wurtzite aluminium nitride in P63mc, vacancy–Mg complex (v_N–Mg_Al), charge 0, atom: Al with 3 N at 1.87 to 1.89 Å, 1.9 Å from the defect
functional: HSE06 ΔSCF on r²SCAN geometries
remark: such values missed their lab check, which had only other elements
Al 2p XPS chemical shift relative to the defect-free host: 0.27 eV

180° DW on (10-10) in wurtzite-type BN, zigzag 180° wall with IDB* atomic structure, +2% biaxial strain ⊥ Ps
functional: DFT-r2SCAN
remark: not checked against measurements
γDW: 743.9 mJ/m²
areal energy barrier for rigid domain-wall motion by one step: 1581.6 mJ/m²
polarization jump across the domain wall: 413.5 μC cm⁻²